[r2SCAN meta-GGA] orthorhombic Ba-Au-Ga compound Ba3Au2Ga2 (space group Immm): per-atom electron population of the occupied Ba(5p) states = 6.0, barycentre of the filled part of the Ba 5p band referenced to the Fermi energy = -14.18 eV, per-atom electron population of the occupied Au(5d) states = 9.8, barycentre of the filled part of the Au 5d band referenced to the Fermi energy = -4.66 eV, per-atom electron population of the occupied Ga(4s) states = 1.5, barycentre of the filled part of the Ga 4s band referenced to the Fermi energy = -6.03 eV
[r2SCAN meta-GGA] orthorhombic La-Zn-Al compound La2ZnAl3 (space group Fmmm): per-atom electron population of the occupied Al(3p) states = 2.4, barycentre of the filled part of the Al 3p band referenced to the Fermi energy = -2.01 eV
[r2SCAN meta-GGA] cubic barium nickel silicide (BaNi4Si12) (space group Im-3): per-atom electron population of the occupied Ba(5p) states = 5.9, barycentre of the filled part of the Ba 5p band referenced to the Fermi energy = -12.45 eV, per-atom electron population of the occupied Ni(3d) states = 8.9, barycentre of the filled part of the Ni 3d band referenced to the Fermi energy = -2.48 eV, per-atom electron population of the occupied Si(3p) states = 2.7, barycentre of the filled part of the Si 3p band referenced to the Fermi energy = -3.37 eV
[r2SCAN meta-GGA] tetragonal cerium manganese silicide (CeMn2Si2) (space group I4/mmm): per-atom electron population of the occupied Ce(5d) states = 2.4, barycentre of the filled part of the Ce 5d band referenced to the Fermi energy = -2.95 eV, per-atom electron population of the occupied Ce(4f) states = 1.2, barycentre of the filled part of the Ce 4f band referenced to the Fermi energy = -0.36 eV, per-atom electron population of the occupied Mn(3d) states = 5.6, barycentre of the filled part of the Mn 3d band referenced to the Fermi energy = -3.16 eV
[r2SCAN meta-GGA] LaCo3Sn2 (space group P63/mmc): per-atom electron population of the occupied La(5d) states = 2.3, barycentre of the filled part of the La 5d band referenced to the Fermi energy = -2.24 eV, per-atom electron population of the occupied La(4f) states = 0.2, barycentre of the filled part of the La 4f band referenced to the Fermi energy = -1.47 eV, per-atom electron population of the occupied Co(3d) states = 7.8, barycentre of the filled part of the Co 3d band referenced to the Fermi energy = -2.58 eV
[r2SCAN meta-GGA] Hf2CoAs (space group P21/m): per-atom electron population of the occupied As(4p) states = 3.8, barycentre of the filled part of the As 4p band referenced to the Fermi energy = -4.37 eV
[r2SCAN+U] triclinic sodium iron molybdenum oxide (NaFe4Mo5O20) (space group P-1): per-atom electron population of the occupied Fe(3d) states = 6.0, band center ε_3d − E_VBM of occupied Fe states = -4.49 eV, per-atom electron population of the occupied Mo(4d) states = 3.4, band center ε_4d − E_VBM of occupied Mo states = -5.84 eV, per-atom electron population of the occupied O(2p) states = 4.8, band center ε_2p − E_VBM of occupied O states = -4.34 eV
[r2SCAN+U] V9O17 (space group P1): per-atom electron population of the occupied V(3d) states = 3.0, band center ε_3d − E_VBM of occupied V states = -3.76 eV, per-atom electron population of the occupied O(2p) states = 4.9, band center ε_2p − E_VBM of occupied O states = -4.64 eV
[r2SCAN+U] triclinic bismuth copper vanadium oxide (Bi4Cu3V2O14) (space group P-1): per-atom electron population of the occupied V(3d) states = 3.0, band center ε_3d − E_VBM of occupied V states = -3.51 eV, per-atom electron population of the occupied O(2p) states = 5.0, band center ε_2p − E_VBM of occupied O states = -2.77 eV
[r2SCAN meta-GGA] Ca4Al6PoO12 (space group I-43m): per-atom electron population of the occupied Al(3p) states = 0.7, band center ε_3p − E_VBM of occupied Al states = -4.15 eV, per-atom electron population of the occupied Po(6p) states = 5.3, band center ε_6p − E_VBM of occupied Po states = -0.09 eV, per-atom electron population of the occupied O(2p) states = 5.3, band center ε_2p − E_VBM of occupied O states = -3.25 eV
[r2SCAN meta-GGA] tetragonal Y-Pd-Sn compound Y2Pd2Sn (space group P4/mbm): per-atom electron population of the occupied Sn(5p) states = 2.9, barycentre of the filled part of the Sn 5p band referenced to the Fermi energy = -2.62 eV
[r2SCAN meta-GGA] monoclinic Co-Rh-Ir-Pt compound Co2Rh2IrPt2 (space group C2/m): per-atom electron population of the occupied Pt(5d) states = 8.9, barycentre of the filled part of the Pt 5d band referenced to the Fermi energy = -3.86 eV